Simulation summary

GeO4W in P2/c; PET-OMat-S (machine-learned potential); relative energy vs. the Pnna polymorph: 82.59 meV per atom